Computed values

compound; space group; system; theory; remark; surface energy [J/m2]
La2IrAg; R-3m; (10-10) surface, 12.1 Å film; SevenNet-0 (machine-learned potential); doubtful: the cells may differ in a second way, such as a distortion that only some of them made, so their differences needn't come from the stated change; 0.5
La₂YNi; Pnma; (110) surface plane, 8.6 Å film; HISS; doubtful: it includes the strain energy of another functional's geometry; 0.9
CrRu₅; Cm; (010) surface plane, 8.0 Å film; DFT (PBEsol); -; 3.6
VTaO4; P21/c; (001) surface, 7.5 Å film; hybrid DFT (HSE06); -; 1.5
Ca2AlNbO6; P21/c; (010) surface, 8.1 Å film; hybrid DFT (HSE06); -; 1.4
HfRhAs; P6̄2m; (101̄0) surface plane, 5.7 Å film; hybrid DFT (HSE06); doubtful: it includes the strain energy of another functional's geometry; 2.1
TiAg₂; P6/mmm; (101̄1) surface plane, 8.9 Å film; hybrid DFT (HSE06); doubtful: it includes the strain energy of another functional's geometry; 1.3
NaNiO₂; Pmmn; (100) surface plane, 11.2 Å film; DFT (PBEsol); doubtful; 2.1